DFT results

r²SCAN gives Bi on Si's site in α-quartz SiO2 [P3221] (net spin 0 μB at charge +1 and 1 μB at charge 0) (remark: such values missed their lab check) an emission width at 0 K (electron capture at charge +1) of 0.52 eV.

RPBE//rev-vdW-DF2 predicts that the dehydrogenation of H₂O* to OH* by adsorbed N,N'-dimethylacetamidinate to form the adsorbed amidine on Ru(10-15) (HMe-amd: N,N'-dimethylacetamidine, Me-amd: N,N'-dimethylacetamidinate) (remark: no saddle, as the path falls straight to the products) has an energy of the proposed path's top above the separately adsorbed reactants of 0.51 eV.

HSE predicts that interstitial O near the interface of amorphous HfO2 on amorphous InGaZnO4 (1.8 Å into the amorphous HfO2 from interface 1, bonded to 3 Hf at charge +2, bonded to 1 Ga + 2 Hf + 1 In at charge -2) (remark: one site in one model; one charge is only metastable; the defect moves or rebonds away from this site; this method missed its lab check) has a transition level above valence band of amorphous InGaZnO4 (0/-1) of 2.95 eV, a transition level below conduction band of amorphous InGaZnO4 (0/-1) of -0.33 eV, a transition level above valence band of amorphous HfO2 (0/-1) of 2.64 eV and a transition level below conduction band of amorphous HfO2 (0/-1) of 2.91 eV.

r2SCAN+rVV10 predicts that one HCl molecule in amorphous SiO₂ containing one OH for every six silicon atoms (simulated as Si₃₆O₇₅H₆) (energetically preferred site in one glass model, centered 3.1 Å from the nearest atom of the unperturbed network, closest approach H–O at 1.87 Å, guest at rest) (remark: the glass is a bond-switching model) has a harmonic wavenumber of the guest with the glass held still (highest mode) of 2710 cm-1, a harmonic wavenumber of the guest with the glass held still (2nd highest mode) of 460 cm-1, a harmonic wavenumber of the guest with the glass held still (3rd highest mode) of 360 cm-1, a harmonic wavenumber of the guest with the glass held still (4th highest mode) of 100 cm-1, a harmonic wavenumber of the guest with the glass held still (5th highest mode) of 60 cm-1 and a harmonic wavenumber of the guest with the glass held still (6th highest mode) of 50 cm-1.

detailed balance with unit sticking on rev-vdW-DF2 gives BHCl₂ on Mo(110) (remark: this method missed its lab check on binding energies) a log10 of the desorption rate constant in s⁻¹ (200 °C) of -8.0, a log10 of the desorption rate constant in s⁻¹ (300 °C) of -3.6 and a log10 of the desorption rate constant in s⁻¹ (400 °C) of -0.6.

r2SCAN-D4//PBE0-D3(BJ) gives the gas-phase reaction InMe2(OiPr) + HF → InMeF(OiPr) + CH4 (remark: not checked against measurements; the barrier from the reactants' complex may be much higher) an activation enthalpy at 298 K (one step, from separated reactants) of 2.0 kJ/mol.

r2SCAN+rVV10 predicts that single Co atom on freestanding 1H-MoTe₂ monolayer with one Te vacancy in the top Te layer (remark: this method missed its lab check) has a binding energy (at its deepest site, against the free atom, positive if bound) of 4.24 eV, an energy relative to the free atom (at the transition state for passing through) of -1.75 eV, an energy relative to bulk Co (at its deepest site) of 0.66 eV, an energy relative to bulk Co (at the transition state for passing through) of 3.15 eV, an energy relative to an adatom on the pristine sheet (at its deepest site) of -2.22 eV and an energy relative to an adatom on the pristine sheet (at the transition state for passing through) of 0.27 eV.

HSE06 on r2SCAN geometries gives an O atom (bonded to 1 Ga and 2 Zn; 3.18 Å from the defect) at an O vacancy (charge 0; the missing O was bonded to 1 Ga and 3 Zn; nearest metals Zn at 1.3 Å, Zn at 1.6 Å, Zn at 1.8 Å, Ga at 2.3 Å and Zn at 3.3 Å) in amorphous Ga-Zn oxide (Ga:Zn = 1:5) (remark: such values missed their lab check; a learned potential made the glass) a quadrupole coupling C_Q of ¹⁷O of 5.55 MHz.

PBEsol on HSE06 geometries predicts that Al on Si's site next to interstitial Fe in diamond cubic Si [Fd-3m] (charge 0, spin 3/2, about Cs symmetry, nucleus: Si with 4 Si at 2.35 to 2.39 Å and 1 Fe at 2.80 Å, 2.8 Å from the atom with the most spin) (remark: the isotropic part lacks core polarization) has an isotropic ²⁹Si hyperfine coupling a of -5.82 MHz and an axial ²⁹Si hyperfine coupling b (A∥ = a + 2b) of 0.61 MHz.

optB88-vdW//rev-vdW-DF2 gives Pt₅P₂ [C2/c] (remark: not checked against measurements) a formation energy (from solid Pt and black phosphorus) of -0.36 eV/atom.

r²SCAN gives CoSi₂ (cobalt disilicide) [Fm-3m] (CaF2 prototype, tensile axis ∥ [210], all other σij = 0) a transverse strain (perpendicular to the load and to [001], at 1% tensile strain) of -0.2 %, a transverse strain (perpendicular to the load and to [001], at 2.5% tensile strain) of -0.5 %, a transverse strain (perpendicular to the load and to [001], at 5% tensile strain) of -1.0 %, a transverse strain (perpendicular to the load and to [001], at 7.5% tensile strain) of -1.6 % and a transverse strain (perpendicular to the load and to [001], at 10% tensile strain) of -2.1 %.

r2SCAN+rVV10 gives an isolated slab with 8 metal-atom layers built from bulk ferroelectric Pca21 Hf₀.₅Zr₀.₅O₂ in the (110) orientation (spontaneous polarization along c, Hf/Zr/Hf/Zr plane sequence, top and bottom surfaces each with 1 NH₃ added per 37 Å²) (remark: not checked against measurements) a mean cation Bader charge in cation layer 1 (counted from the surface, mean of both faces) of 2.62 e, a mean cation Bader charge in cation layer 2 (counted from the surface, mean of both faces) of 2.66 e, a mean cation Bader charge in cation layer 3 (counted from the surface, mean of both faces) of 2.67 e and a mean cation Bader charge in cation layer 4 (counted from the surface, mean of both faces) of 2.67 e.

LAK + Boltzmann transport with a constant mean free path gives KCu2Se2 [I4/mmm] (r2SCAN structure) (remark: not checked against measurements) a transverse orbital magnetoresistance Δρ/ρ (averaged over three axes, with field times mean free path at 100 T nm) of 1.1 %, a transverse orbital magnetoresistance Δρ/ρ (averaged over three axes, with field times mean free path at 1000 T nm) of 39 %, a longitudinal orbital magnetoresistance Δρ/ρ (averaged over three axes, with field times mean free path at 100 T nm) of 0.26 % and a longitudinal orbital magnetoresistance Δρ/ρ (averaged over three axes, with field times mean free path at 1000 T nm) of 4.1 %.

r²SCAN gives an In atom (bonded to 6 O; to 5 O without the defect; 3.94 Å from the defect) at an O vacancy (charge +2; the missing O was bonded to 2 In and 1 Zn; nearest metals In at 1.9 Å, Zn at 2.0 Å, In at 2.2 Å, In at 3.0 Å and In at 3.2 Å) in amorphous In-Zn oxide (In:Zn = 5:1) (remark: not checked against measurements; a learned potential made the glass; the structure isn't a minimum in HSE06; without the cell's charged background, about 0.2 eV higher per unit of positive charge; with the core hole its sign may differ) an initial-state In 1s binding-energy shift (relative to its element's mean in the defect-free film) of -0.16 eV and an initial-state In 1s binding-energy shift (relative to the same atom without the defect) of -0.14 eV.

r2SCAN+rVV10 predicts that one He atom in Si₄O₅N₂ glass (energetically preferred site in one glass model, centered 2.86 Å from the nearest atom of the unperturbed network, closest approach He–O at 2.87 Å, guest at rest) (remark: a learned potential made the glass) has a Bader charge of He of -0.01 e, a largest displacement of an atom of the glass of 0.01 Å and a strain energy of the glass of 0.00 eV.

transition-state theory with Eckart tunneling on PW6B95-D3(BJ)//ωB97X-D3(BJ) gives the gas-phase abstraction Ru(CH2CHCHCH2)(PhEt) + OH → Ru(cyclo[C(CHCH3)CHCHCHCHCH])(CH2CHCHCH2) + H2O (PhEt: ethylbenzene) (remark: not checked against measurements; in ωB97M-V at 300 °C it's limited by collisions, so only an upper bound; overstated, as the saddle lies below the reactants) a log10 of the rate constant in cm³ molecule⁻¹ s⁻¹ (100 °C, high-pressure limit) of -9.3, a log10 of the rate constant in cm³ molecule⁻¹ s⁻¹ (200 °C, high-pressure limit) of -9.2, a log10 of the rate constant in cm³ molecule⁻¹ s⁻¹ (300 °C, high-pressure limit) of -9.2 and a log10 of the rate constant in cm³ molecule⁻¹ s⁻¹ (400 °C, high-pressure limit) of -9.4.